RPBE//r2SCAN+rVV10 predicts that the etch reaction ZrF4(s) + 2 CF3COOH(g) → ZrF2(CF3COO)2(g) + 2 HF(g) of ZrF4(s) [C2/c] (remark: only r2SCAN+rVV10 has a lab check's verdict) has an overall reaction energy per atom removed of 1.29 eV.

RPBE//r2SCAN+rVV10 gives the reaction Hf* + 4 F* + 2 CH3COOH(g) → Hf vacancy + HfF2(CH3COO)2(g) + 2 HF(g) at a top Hf atom (originally bonded to 6 F; already out on the surface, 6.3 Å from its lattice site) on m-HfO2(-111) fluorinated to 18.3 F per nm² (rebuilt surface, 1.31 nm² simulation cell) (remark: r2SCAN+rVV10 missed its lab check on which materials etch; the surface has many rebuilt forms, and lower ones may exist; the surface is metastable, as it has a lower form) an overall reaction energy per atom removed of 1.50 eV.